First-principles data

| Crystal | System | Functional | Remark | Result |
|---|---|---|---|---|
| oxygen vacancy near the Al2O3/GaN(0001) interface | 2.9 Å into the amorphous Al2O3 from interface 2, the N face, (000-1), of GaN against Al2O3, at a site bonded to 3 Al | HISS | one site in one model; a metastable level in HSE06; the same calculation in HSE06 missed its lab check | thermodynamic charge transition level ε(+1/0) referenced to the GaN valence band maximum 1.74 eV |
| an O vacancy near the interface of SiO2 on the polar faces of GaN | 5.8 Å into the amorphous SiO2 from interface 1, the Ga face, (0001), of GaN against SiO2, at a site bonded to 2 Si | HSE06 | one site in one model; a metastable level; includes a wider rearrangement of the stack; not converged with the cell's size; this method missed its lab check | thermodynamic charge transition level ε(+2/+1) referenced to the GaN valence band maximum 3.14 eV; conduction band minimum of GaN minus the (+2/+1) charge transition level 0.07 eV; (+2/+1) charge transition level above the a-SiO2 VBM 4.21 eV; conduction band minimum of amorphous SiO2 minus the (+2/+1) charge transition level 3.26 eV; thermodynamic charge transition level ε(+1/0) referenced to the GaN valence band maximum 1.55 eV; conduction band minimum of GaN minus the (+1/0) charge transition level 1.66 eV |
| an N dangling bond (backed by three Ga) near the interface of Si3N4 on the polar faces of GaN | 1.1 Å into the GaN from interface 2, the N face, (000-1), of GaN against Si3N4 | HSE06 | one site in one model; this method failed its lab check on Si and SiC | thermodynamic charge transition level ε(0/-1) referenced to the GaN valence band maximum 1.37 eV; conduction band minimum of GaN minus the (0/-1) charge transition level 1.84 eV; (0/-1) charge transition level above the a-Si3N4 VBM 1.09 eV; conduction band minimum of amorphous Si3N4 minus the (0/-1) charge transition level 3.35 eV |